Computed values

Calculations on ordered Mg<sub>0.25</sub>Hg<sub>0.75</sub>Se<sub>0.25</sub>Te<sub>0.75</sub> (space group R3m) with PBEsol yield a V/N of 33 Å³ per atom.